Calculations on BaCs3SbTe (P3m1) with r2SCAN+rVV10 yield a mean atomic volume of 45 Å³ per atom.
Calculations on MgLa4O6Te (P4/mmm) with r2SCAN, averaged at 300 K yield a mean hole effective mass m_h* of 0.70 m0.
With DFT (r2SCAN), we obtain for Li2CdF4 (Cmmm) a net magnetic moment μ of 0.0 μB per atom.
With PET-MAD, anharmonic (SCPH), static frequency at 300 K, on a structure that the potential relaxed and DFT didn't, we obtain for Cu3CsS2 (P-3m1) (temperature: 300) a static SCPH frequency of the lowest zone-center optical mode at 300 K using an MLIP of 55 cm⁻¹.
Calculations on rock-salt TaN with DFT (r2SCAN) yield an ω_max(Γ) without LO-TO splitting of 392 cm⁻¹, a wavenumber of the softest optical phonon of 392 cm⁻¹ and a root-mean-square vibrational frequency of 277 cm⁻¹.
Calculations on GaZnCu (F-43m) with DFT (r2SCAN) yield a crystal density of 7.10 g/cm^3, an energy of cohesion of 2.77 eV atom⁻¹ and a DOS(E_F) of 0.309 per eV per atom.
With DFT (PBEsol), we obtain for Hf2SrRaO6 (Cmcm) an ε_∞ of 4.67, a frequency of the lowest-lying optic mode at the zone centre of 52 cm⁻¹, a highest Γ-point phonon frequency including LO–TO splitting of 800 cm⁻¹ and an average frequency of the IR-active modes of 85 cm⁻¹.
With DFT (r2SCAN), we obtain for ZrSn2S6 (P-31m) a crystal density of 3.88 g/cm^3 and an energy of cohesion of 4.18 eV atom⁻¹.
With DFT (r2SCAN), we obtain for NbRu2ScTe2 (P-4m2) an E_f of -0.7 eV atom⁻¹.
With r2SCAN, of the electrons alone, at long wavelengths, we obtain for Na3O3N (Amm2) a refractive index of 1.762 and a birefringence Δn of 0.320.
Calculations on tetragonal KBH4 with the Bethe-Salpeter equation (on r2SCAN's bands) yield an E_b^BSE (lowest singlet exciton) of 1.434 eV, a first bright exciton energy above S_1 of 114 meV, a total oscillator strength of the lowest bright exciton of 2.05 per nm³, a f_osc (first bright exciton, optimal polarization) of 3.1 per nm³ and an E(S_1) − E(T_1) of 440.8 meV.
Calculations on ZrTaTc2 (Fm-3m) with isotropic Eliashberg theory in r2SCAN yield a r2SCAN superconducting transition temperature from isotropic Eliashberg theory of 0.7 K.
With phonons alone in PBEsol, at 300 K, we obtain for Co2ZrB2 (I4/mmm) a 300 K mean free path of conduction electrons of 12.0 nm.
Calculations on Pb2NbHf3C2 (P3m1) with PBEsol with the coupling to phonons yield a linear specific heat coefficient of 12.62 mJ/(mol K²).
With DFT (r2SCAN), we obtain for K2PbO3 (Cmc21) an electronic part of the relative permittivity at the r²SCAN level of 3.45.
With r2SCAN+rVV10, we obtain for ordered Cs0.5Na0.5TlCl3 (R3) an E_f of -1.6 eV atom⁻¹.